When Sn6C5 [C2/m] is calculated with DFT (LDA) (remark: doubtful: it includes the strain energy of another functional's geometry), the E<sub>form</sub> is 1.17 eV atom⁻¹.
We ran DFT-PBEsol on Bi2AlRuO6 [R3, rhombohedral] (remark: doubtful: it includes the strain energy of another functional's geometry) and found that its E<sub>form</sub> is -1.51 eV atom⁻¹.
We ran PET-MAD-S 1.6+D3(BJ) (machine-learned potential) on As4SSe3I4 [Pm] and found that its E<sub>form</sub> is -0.31 eV atom⁻¹.
When a sheet of SSe<sub>3</sub>SiSn (biaxial in-plane strain ε = -1.2%) is calculated with DFT-PBEsol (remark: doubtful), the work function φ is 5.35 eV.
We ran PBE0@PBE on Cl<sub>6</sub>K<sub>2</sub>Re [Fm-3m, cubic] (at the lattice parameters of K<sub>2</sub>ReBr<sub>6</sub>) and found that its highest spin moment of any atom is 2.214 Bohr magnetons.
When LaNaO<sub>6</sub>Ti<sub>2</sub> [I-42m, tetragonal] (+1.2% (001) biaxial strain) is calculated with PBEsol+U, the theoretical min. direct gap is 2.355 eV.
We ran DFT-PBEsol on baddeleyite-type O<sub>2</sub>Ti and found that its a is 4.784 angstrom, its length of lattice vector b is 4.867 angstrom, its unit-cell edge length c is 5.004 angstrom, its volumetric mass density is 4.624 g/cm³, its nearest-neighbor distance averaged over all atoms is 1.914 angstrom and its conventional unit-cell parameter β is 100.0 deg. In experiments on it, the density is 4.72 g/cm³ (akaogiite).
We ran PET-OMAD-S+D3(BJ) (machine-learned potential) on AlInSb<sub>2</sub> [R3m, rhombohedral] and found that its mean atomic volume is 30.6 Å³/atom.
When HgMnS<sub>2</sub> [P3m1, trigonal] (at the lattice parameters of CdMnS<sub>2</sub>) is calculated with DFT-PBE (remark: doubtful), the theoretical bandgap is 0.00 eV.
When fcc Ni (FM ordering) is calculated with DFT (LDA), the net spin moment is 0.64 Bohr magnetons per atom. Measurements on Ni (fcc, Fm-3m) find a saturation moment per atom of 0.61 μB (0 K).
When GaIn<sub>3</sub>N<sub>4</sub> [P-43m, cubic] is calculated with PET-OMAD-S (machine-learned potential), the theoretical Vickers hardness (H<sub>v</sub>, empirical model) is 9.082 GPa, the polycrystalline P-wave velocity is 5.710 km s⁻¹, the transverse wave speed c<sub>T</sub> in a polycrystalline solid is 2.979 km s⁻¹ and the θ<sub>D</sub>^el is 407.9 K.
When Co<sub>3</sub>Fe<sub>4</sub>Ni [Im-3m, cubic] (-1% [111] uniaxial strain) is calculated with MEAM (force field), the E<sub>strain</sub> is 1.363 meV atom⁻¹ and the longitudinal stress in uniaxial tension (+) or compression (−) is -3.817 GPa.